First-principles data

According to LDA, GaAl5P3Sb3 (#8) (-1% uniaxial deformation along [010]) has a longest distance from P to its first shell of neighbours of 2.457 Å and a mean transverse strain of 0.276 %.
According to PBEsol, Al2Ga2PSb3 (#38) (at a pressure of 1.5 GPa) has a longest distance from P to its first shell of neighbours of 2.464 Å and a change in volume of -2.403 %.
According to PBEsol, BiAlPAs (#25) (at a pressure of 2 GPa) has a longest distance from P to its first shell of neighbours of 2.345 Å and a change in volume of -3.258 %.
At the r2SCAN level, Ga4PAs3 (Amm2) (-1.5% biaxial strain in the (001) plane) shows a longest distance from P to its first shell of neighbours of 2.386 Å and a strain normal to the (001) plane of 1.261 %.
At the PBEsol level, MnP-type chromium(III) phosphide (ε_biax = +0.75% in the (001) plane) shows a longest distance from P to its first shell of neighbours of 2.579 Å and a strain normal to the (001) plane of -0.478 %.
According to PBEsol, monoclinic nickel diphosphide (#15) (ε_biax = -0.8% in the (100) plane) has a longest distance from P to its first shell of neighbours of 2.224 Å and a strain normal to the (100) plane of 0.827 %.
According to r2SCAN, Sc5Al2P7 (#12) (ε_biax = -1% in the (010) plane) has a longest distance from P to its first shell of neighbours of 2.655 Å and a strain normal to the (010) plane of 0.437 %.
According to PBE, TaWMoP3 (#8) (ε_biax = -1% in the (100) plane) has a longest distance from P to its first shell of neighbours of 2.509 Å and a strain normal to the (100) plane of 0.585 %.
At the r2SCAN level, TaWMo2P4 (Amm2) (-1% biaxial strain in the (001) plane) shows a longest distance from P to its first shell of neighbours of 2.492 Å and a strain normal to the (001) plane of 0.832 %.
According to r2SCAN, orthorhombic zirconium ruthenium phosphide has a longest distance from P to its first shell of neighbours of 2.764 Å.
According to PBEsol, Ca3PSb (#25) has a longest distance from P to its first shell of neighbours of 2.907 Å.
At the PBE level, VP2O7 (#4) (ε_biax = +1.2% in the (100) plane) shows a longest distance from P to its first shell of neighbours of 1.622 Å and a strain normal to the (100) plane of -0.582 %.